Computed values

Calculations on MgRh2IrB (P4/mmm) with DFT-r2SCAN yield a mean Bader basin volume (Mg) of 5.5 Å³, a mean Bader basin volume (Rh) of 17.9 Å³, a mean Bader basin volume (Ir) of 20.8 Å³ and a mean Bader basin volume (B) of 5.7 Å³.
With r2SCAN+rVV10, we obtain for CaAg2PbCl8 (P2/m) a formation energy of -1.29 eV/atom.
Calculations on Y2Zr2GaSb (I4mm) with DFT-r2SCAN yield a sizes of spin moments (with spin-orbit coupling, Y) of 0.24 μB, a sizes of spin moments (with spin-orbit coupling, Zr) of 0.51 μB and a net spin moment (with spin-orbit coupling) of 2.82 μB per formula unit.
With r2SCAN+SOC, we obtain for K3Ir(CN)6 (Pbcn) a valence spin splitting of 0.00 meV, a valence spin splitting coefficient α of 0.00 eV Å, a conduction spin splitting of 0.00 meV and a conduction spin splitting coefficient α of 0.00 eV Å.
Calculations on Ti2MnCo3 (P-3m1) with DFT-r2SCAN yield a states at the Fermi level per eV per atom of its element (Ti 3d) of 0.42, a states at the Fermi level per eV per atom of its element (Mn 3d) of 0.19 and a states at the Fermi level per eV per atom of its element (Co 3d) of 0.11.
Calculations on HfFe4Ga (F-43m) with r2SCAN+SOC yield an orbital moments (spins along a, Hf) of -0.041 μB and an orbital moments (spins along a, Fe) of 0.049 μB.
Calculations on Hf2TaPt9 (P4/mmm) with DFT-r2SCAN yield a mean Bader basin volume (Hf) of 11.4 Å³, a mean Bader basin volume (Ta) of 12.0 Å³ and a mean Bader basin volume (Pt) of 17.4 Å³.
Calculations on Tm(SeO3)F (P2_1/c) with DFT-r2SCAN yield an elastic constant (C46) of -3.1 GPa.
With DFT-r2SCAN, we obtain for NbV3C2P2 (P3m1) an absorption of a small sphere in water (400 to 700 nm) of 13 μm²/μm³ and an absorption of a small sphere in water (700 to 1350 nm) of 4.8 μm²/μm³.
Calculations on WNi2Rh (Pmmn) with DFT-r2SCAN yield an absorption of a small sphere in water (400 to 700 nm) of 7.0 μm²/μm³ and an absorption of a small sphere in water (700 to 1350 nm) of 2.7 μm²/μm³.
With DFT-r2SCAN, we obtain for La5Sn3As (P6_3/mcm) a volume of 32.8 Å³/atom.
With DFT-r2SCAN, we obtain for V6FeSi (Pm-3) an interband ε2 (3 eV) of 19 and an interband ε2 (5 eV) of 11.
Calculations on Ti2Fe2Rh2InGa (P-4m2) with DFT-r2SCAN yield a unscreened plasma energy of free electrons of 2.80 eV, a least unscreened plasma energy over polarisations of 2.73 eV, a lowest plasmon of 14.43 eV, a sunlight absorbed by an opaque piece of 46 %, a daylight through a 10 nm film of 21 % and a width of hyperbolic range of 0.00 eV.
Calculations on potassium iron disulfide (C2/c) with DFT-r2SCAN yield a shear modulus of 11.2 GPa, a Young's modulus of 28.6 GPa, a Poisson ratio of 0.27, a density of 2.64 g/cm³, a hydrostatic bulk modulus of 19.6 GPa and a universal anisotropy index of 1.8. As measured, it has a density of 2.563 g/cm³.
Calculations on CoInTaSe3 (P2_1/m) with DFT-r2SCAN yield a mean Bader basin volume (Co) of 12.4 Å³, a mean Bader basin volume (In) of 28.4 Å³, a mean Bader basin volume (Ta) of 13.6 Å³ and a mean Bader basin volume (Se) of 27.2 Å³.
With DFT-r2SCAN, we obtain for ZrNb3V8 (P3m1) a mean Bader basin volume (Zr) of 15.0 Å³, a mean Bader basin volume (Nb) of 17.7 Å³ and a mean Bader basin volume (V) of 14.6 Å³.
Calculations on Ba2RhPtIn6 (Immm) with DFT-r2SCAN yield a resistivity times mean free path along worst axis of 37.4 ×10⁻¹⁶ Ω m².
Calculations on BaCu2MnBr8 (C2/m) with r2SCAN+U+rVV10 yield a mean Bader charge (Ba) of 1.60 e, a mean Bader charge (Cu) of 0.78 e, a mean Bader charge (Mn) of 1.38 e and a mean Bader charge (Br) of -0.57 e.
With DFT-r2SCAN, we obtain for Mn4Ni15Sb (P4/mmm) a sizes of spin moments (with spin-orbit coupling, Mn) of 3.55 μB and a net spin moment (with spin-orbit coupling) of 22.84 μB per formula unit.
With DFT-r2SCAN, we obtain for SrPd9Ga2 (I4_1/amd) an electrons per atom (filled shells, Pd 4d) of 9.4, a band centre from the Fermi level (filled shells, Pd 4d) of -2.62 eV, an electrons per atom (filled shells, Ga 4s) of 1.2, a band centre from the Fermi level (filled shells, Ga 4s) of -7.18 eV, an electrons per atom (filled shells, Ga 4p) of 2.0 and a band centre from the Fermi level (filled shells, Ga 4p) of -3.80 eV.
With DFT-r2SCAN, we obtain for Pr2PtO4 (Cmce) an electrons per atom (filled shells, Pr 5d) of 1.3, a band centre from the valence band top (filled shells, Pr 5d) of -2.98 eV, an electrons per atom (filled shells, Pt 5d) of 8.3, a band centre from the valence band top (filled shells, Pt 5d) of -2.52 eV, an electrons per atom (filled shells, O 2p) of 4.9 and a band centre from the valence band top (filled shells, O 2p) of -2.86 eV.
With DFT-r2SCAN, we obtain for CaRhIrGa2 (I-4m2) an interband ε2 (0.5 eV) of 23, an interband ε2 (0.75 eV) of 19, an interband ε2 (1 eV) of 46, an interband ε2 (1.25 eV) of 42, an interband ε2 (1.5 eV) of 27 and an interband ε2 (2 eV) of 18.
Calculations on CaPtGa5 (P4/mmm) with DFT-r2SCAN yield a states at Fermi level with spin-orbit coupling of 0.27 per eV per atom.
Calculations on FeAs2O6 (C2/m) with GW (G₀W₀@r2SCAN) yield a calculated band gap of 2.13 eV.
With DFT-HSE06, we obtain for SrAu3Sc4O12 (Im-3) a calculated gap of one spin of 3.66 eV.
With r2SCAN shifted to the HSE06 gap, we obtain for TlGdMo2O8 (P-3m1) an onset of direct absorption at 1 per μm of 5.10 eV, a calculated onset above band gap of 0.11 eV, an onset of direct absorption at 10 per μm of 5.43 eV, a direct absorption at 589 nm of 0.00 per μm and an efficiency of an ideal solar cell 0.5 μm thick by direct absorption of 0.0 %.
With DFT-r2SCAN, we obtain for AgIrS2 (P2/c) a mean Bader basin volume (Ag) of 23.2 Å³, a mean Bader basin volume (Ir) of 15.6 Å³ and a mean Bader basin volume (S) of 18.6 Å³.
With DFT-r2SCAN, we obtain for Ti6BN3 (P21/m) a colour CIELAB (L*) of 75, a colour CIELAB (a*) of 1, a colour CIELAB (b*) of 0.00 and a colour CIELAB (C*) of 1.
With DFT-r2SCAN, we obtain for Cm2H4Te (R-3m) a nearest neighbours (Cm–H) of 2.28 Å and a nearest neighbours (Cm–Te) of 3.18 Å.
With DFT-HSE06, we obtain for Cs4SiS4 (P4_2/nmc) a calculated band gap of 3.77 eV.
With DFT-r2SCAN, we obtain for SrRh6GeSb3 (P-6m2) an elastic constant (C11) of 246 GPa, an elastic constant (C12) of 115 GPa, an elastic constant (C13) of 122 GPa, an elastic constant (C33) of 232 GPa and an elastic constant (C44) of 77.4 GPa.
Calculations on Sr4PtZn3 (Pmm2) with DFT-r2SCAN yield a mean Bader charge (Sr) of 1.25 e, a mean Bader charge (Pt) of -1.86 e and a mean Bader charge (Zn) of -1.04 e.